| Crystal | Symmetry | System | Theory | Remark | Result |
|---|---|---|---|---|---|
| beta-Si3N4 | - | Ge dopant on a N site, charge +2, spin 1/2, on the N site with 3 Si at a mean 1.73 Å, about C1 symmetry, nucleus: Si with 3 N at 1.70 to 1.71 Å and 1 Ge at 2.23 Å, 2.23 Å from the atom with the most spin | DD-PBE0 on HSE06 geometries | this charge is never the stable one | N↑ − N↓ in the atom's Voronoi cell 0.030 electrons |
| zinc blende GaAs | - | Ga-on-As antisite defect, charge +1, spin 3/2, about Td symmetry, nucleus: Ga with 4 Ga at 2.56 to 2.59 Å, part of the defect and with the most spin | HSE06 | the ground state is unsure | N↑ − N↓ in the atom's Voronoi cell 0.782 electrons; local s-channel spin population (PAW-sphere projection) -0.008 electrons; p contribution to the site's PAW-sphere spin magnetisation 0.639 electrons; d contribution to the site's PAW-sphere spin magnetisation 0.029 electrons |
| diamond cubic Si | Fd-3m | Au on Si's site, charge 0, spin 1/2, about C1 symmetry, nucleus: Si with 4 Si at 2.35 to 2.36 Å, 5.96 Å from the atom with the most spin | DD-PBE0 on HSE06 geometries | not the lowest state that a search found; the ground state is unsure | N↑ − N↓ in the atom's Voronoi cell 0.027 electrons |
| alpha-Al2O3 | R-3c | Fe on Al's site, charge +2, spin 3/2, about C3 symmetry, nucleus: Fe with 6 O at 1.80 to 1.91 Å, part of the defect and with the most spin | HSE06 | - | N↑ − N↓ in the atom's Voronoi cell 2.839 electrons; local s-channel spin population (PAW-sphere projection) 0.015 electrons; p contribution to the site's PAW-sphere spin magnetisation 0.033 electrons; d contribution to the site's PAW-sphere spin magnetisation 2.774 electrons |
| 4H-SiC | - | N-H pair (N_C–H_i), 4H polytype, charge +1, spin 1/2, on the quasi-cubic site of C, about Cs symmetry, nucleus: Si with 4 C at 1.88 to 1.89 Å, 3.99 Å from the atom with the most spin | PBEsol on HSE06 geometries | this charge is never the stable one | N↑ − N↓ in the atom's Voronoi cell 0.014 electrons |
| ordered Hf0.5Zr0.5O2 | #7 | Cu dopant on a Hf site, polar orthorhombic phase, Hf and Zr in alternate (001) planes, charge 0, spin 3/2, about C1 symmetry, nucleus: Zr with 7 O at 2.03 to 2.29 Å, 3.62 Å from the atom with the most spin | HSE06 | a lower, rearranged state exists | N↑ − N↓ in the atom's Voronoi cell 0.004 electrons; local s-channel spin population (PAW-sphere projection) 0.001 electrons; p contribution to the site's PAW-sphere spin magnetisation 0.001 electrons; d contribution to the site's PAW-sphere spin magnetisation 0.002 electrons |
| α-Ge | - | interstitial Ge, at the measured lattice, charge +1, spin 1/2, about Cs symmetry, nucleus: Ge with 4 Ge at 2.44 to 2.45 Å, 5.68 Å from the atom with the most spin, mean of 2 alike | PBEsol on HSE06 geometries | this charge is never the stable one | N↑ − N↓ in the atom's Voronoi cell 0.021 electrons |
| ZnGaInO4 | #10 | F-F pair (F_O–F_i), Ga and Zn ordered in rows, charge +1, spin 1/2, on the O site with 2 Ga and 2 Zn at a mean 1.99 Å, about C1 symmetry, nucleus: F with 1 Ga at 1.83 Å, part of the defect, 4.05 Å from the atom with the most spin | PBEsol on HSE06 geometries | - | N↑ − N↓ in the atom's Voronoi cell 0.001 electrons |
| rutile GeO2 | #136 | N dopant on an O site, charge +2, spin 1/2, about C1 symmetry, nucleus: Ge with 5 O at 1.76 to 2.18 Å and 1 N at 1.86 Å, 1.86 Å from the atom with the most spin | HSE06 | this charge is never the stable one | N↑ − N↓ in the atom's Voronoi cell -0.007 electrons; local s-channel spin population (PAW-sphere projection) -0.005 electrons; p contribution to the site's PAW-sphere spin magnetisation -0.007 electrons; d contribution to the site's PAW-sphere spin magnetisation 0.001 electrons |
| α-quartz SiO2 | #154 | C-P pair (C_O–P_Si), charge +1, spin 1, about C1 symmetry, nucleus: P with 3 O at 1.53 Å and 1 C at 1.71 Å, part of the defect, 1.71 Å from the atom with the most spin | HSE06 | - | N↑ − N↓ in the atom's Voronoi cell 0.064 electrons; local s-channel spin population (PAW-sphere projection) -0.007 electrons; p contribution to the site's PAW-sphere spin magnetisation -0.006 electrons; d contribution to the site's PAW-sphere spin magnetisation 0.039 electrons |
| hafnon (HfSiO4) | - | hafnium–oxygen divacancy (V_Hf–V_O), charge -3, spin 1/2, about Cs symmetry, nucleus: Hf with 7 O at 1.97 to 2.28 Å, 3.11 Å from the atom with the most spin | PBEsol on HSE06 geometries | - | N↑ − N↓ in the atom's Voronoi cell 0.051 electrons |
| Si2N2O | Cmc21 | Al on Si's site next to interstitial H, charge +1, spin 1/2, about C1 symmetry, nucleus: Al with 1 O at 1.68 Å and 3 N at 1.78 to 1.93 Å, part of the defect, 1.88 Å from the atom with the most spin | HSE06 | - | N↑ − N↓ in the atom's Voronoi cell -0.003 electrons; local s-channel spin population (PAW-sphere projection) -0.003 electrons; p contribution to the site's PAW-sphere spin magnetisation -0.005 electrons; d contribution to the site's PAW-sphere spin magnetisation 0.001 electrons |
| anatase TiO2 | I41/amd | Cu on Ti's site, charge 0, spin 3/2, about C2v symmetry, nucleus: Ti with 6 O at 1.88 to 1.98 Å, 3.75 Å from the atom with the most spin, mean of 2 alike | PBEsol on HSE06 geometries | a lower, rearranged state exists | N↑ − N↓ in the atom's Voronoi cell 0.023 electrons |
| cubic diamond (C) | - | substitutional Al dopant, charge +1, spin 1, about C3v symmetry, nucleus: C with 3 C at 1.49 to 1.50 Å and 1 Al at 1.81 Å, with the most spin, mean of 3 alike | r²SCAN on HSE06 geometries | probably depends on the cell's size | N↑ − N↓ in the atom's Voronoi cell 0.192 electrons |
| hexagonal La2O3 | #164 | oxygen divacancy (V_O–V_O), charge +1, spin 1/2, on the O site with 6 La at a mean 2.73 Å and the O site with 4 La at a mean 2.39 Å, about Cs symmetry, nucleus: La with 6 O at 2.35 to 2.71 Å, with the most spin | HSE06 | - | N↑ − N↓ in the atom's Voronoi cell 0.167 electrons; local s-channel spin population (PAW-sphere projection) 0.004 electrons; p contribution to the site's PAW-sphere spin magnetisation 0.011 electrons; d contribution to the site's PAW-sphere spin magnetisation 0.032 electrons; f-orbital spin population in the atom's PAW sphere 0.006 electrons |
| zinc blende GaP | - | missing Ga atom, charge -2, spin 1/2, about C3v symmetry, nucleus: Ga with 4 P at 2.36 to 2.39 Å, 2.36 Å from the atom with the most spin, mean of 3 alike | DD-PBE0 on HSE06 geometries | - | N↑ − N↓ in the atom's Voronoi cell 0.011 electrons |
| monoclinic HfO2 | P21/c | La on Hf's site next to a vacancy of O, charge +2, spin 1/2, on the O site with 3 Hf at a mean 2.08 Å, about C1 symmetry, nucleus: Hf with 7 O at 2.06 to 2.18 Å, 4.34 Å from the atom with the most spin | r²SCAN on HSE06 geometries | - | N↑ − N↓ in the atom's Voronoi cell 0.000 electrons |
| wurtzite ZnO | - | C dopant on an O site, charge 0, spin 1, about C1 symmetry, nucleus: O with 4 Zn at 1.98 to 2.01 Å, 3.15 Å from the atom with the most spin | r²SCAN on HSE06 geometries | - | N↑ − N↓ in the atom's Voronoi cell 0.052 electrons |
| zinc-blende SiGe | F-43m | B on Ge's site next to a vacancy of Si, an ordered alloy, charge 0, spin 1/2, about Cs symmetry, nucleus: Si with 4 Ge at 2.40 to 2.41 Å, 2.4 Å from the atom with the most spin, mean of 2 alike | HSE06 | - | N↑ − N↓ in the atom's Voronoi cell 0.044 electrons; local s-channel spin population (PAW-sphere projection) 0.001 electrons; p contribution to the site's PAW-sphere spin magnetisation 0.009 electrons; d contribution to the site's PAW-sphere spin magnetisation 0.004 electrons |
| rutile SnO2 | #136 | missing O atom, charge +1, spin 1/2, about C2v symmetry, nucleus: Sn with 6 O at 2.05 to 2.09 Å, 3.7 Å from the atom with the most spin, mean of 4 alike | r²SCAN on HSE06 geometries | - | N↑ − N↓ in the atom's Voronoi cell 0.005 electrons |